Compound & Symmetry & Method & Result \\
\hline
trigonal Ta$_2$HfC$_2$Si & P-3m1, No. 164 & GGA-PBEsol & calculated E$_{gap}$ 0.00 eV \\
rhombohedral Ni$_6$Ti$_2$NaO$_{13}$ & R-3, No. 148 & PBE+U & net magnetic moment μ 0.32 μB per atom \\